O vacancy with added NH near the interface of nitrided SiO2 on the polar faces of 4H-SiC, 0.9 Å into the amorphous SiO2 from interface 1, the Si face, (0001), of 4H-SiC against nitrided SiO2 by HSE06 (remark: one site in one model; a metastable level; the passivant doesn't stay bonded at the defect; includes a wider rearrangement of the stack; its rebonding leaves an atom further out short of a bond; this method missed its lab check) -> E_t − E_v (+2/+1), 4H-SiC 1.01 eV, E_t − E_v (+1/0), 4H-SiC 0.77 eV